DFT results

tetragonal GaIrBa2N [P4/mmm, #123], nitrogen-site oxygen, 12.5% O by DFT (r2SCAN) (remark: doubtful: the cells may differ in a second way, such as a distortion that only some of them made, so their differences needn't come from the stated change) => a-axis lattice constant 5.884 angstrom, c 3.754 angstrom, change in cell volume per atom 0.637 %
triclinic AlPd3Cu3La2 [P1, #1] by PET-OMat-S (machine-learned potential) => cell volume per atom 18.5 Å³ per atom